First-principles data

## a free-standing (100) film of 6 cation layers cut from polar orthorhombic (Pca21) HfO2, polar axis c, with 2 × (O replaced by 2 F) on each face per 25 Å² cell
r2SCAN+rVV10 results
remark: not checked against measurements; the bare film is only metastable
reaction energy relative to the bare film per O replaced by 2 F, consuming HF and releasing H2O (negative if favorable): -2.417 eV
ΔIP vs. bare film (bulk VBM reference, mean of both surfaces): 1.42 eV

## a free-standing (001) film of 6 cation layers cut from tetragonal (P42/nmc) Hf0.5Zr0.5O2, indexed on a 3.6 × 3.6 × 5.2 Å cell, Hf and Zr in alternate planes, with 1 × (O replaced by 2 F) on each face per 26 Å² cell
HSE06 on r2SCAN+rVV10 geometries results
remark: not checked against measurements; the film left that phase as it relaxed, and what it became depends on the search; the bare film is only metastable
reaction energy relative to the bare film per O replaced by 2 F, consuming HF and releasing H2O (negative if favorable): -2.785 eV

## substrate-free ZrO2 film with a thickness of 6 cation layers, cut parallel to the (001) plane of the polar Pca21 crystal, polar direction c, strained -1.5% along both in-plane directions, compensating ions added per 26 Å² cell: 1 OH⁻ on the positive side, 1 H⁺ on the negative side
r2SCAN on r2SCAN+rVV10 geometries results
remark: not checked against measurements; rough, as the bare film leaves this phase
total-energy change per pair of compensating surface charges, relative to the bare film, with H2O consumed (negative if favored): -0.412 eV